Computed values

G0W0@ωB97X-D3(BJ)//ωB97X-D3(BJ) predicts that gaseous GaH2(hmds) (name: (bis(trimethylsilyl)amido)dihydridogallium) (remark: not checked against measurements) has a binding energy of occupied level 20, counted from the highest, with levels of like energy grouped of 26.0 eV.
G0W0@ωB97X-D3(BJ)//ωB97X-D3(BJ) predicts that gaseous InMe2(hfac) (name: (hexafluoroacetylacetonato)dimethylindium) (remark: not checked against measurements) has a binding energy of occupied level 20, counted from the highest, with levels of like energy grouped of 21.0 eV, a binding energy of occupied level 21, counted from the highest, with levels of like energy grouped of 22.0 eV, a binding energy of occupied level 22, counted from the highest, with levels of like energy grouped of 22.0 eV, a binding energy of occupied level 23, counted from the highest, with levels of like energy grouped of 22.1 eV, a binding energy of occupied level 24, counted from the highest, with levels of like energy grouped of 23.8 eV and a binding energy of occupied level 25, counted from the highest, with levels of like energy grouped of 24.4 eV.